* hexagonal InBN$_{2}$ [P$\bar{6}$m2]: rSCAN theoretical VBM–CBM gap 0.00 eV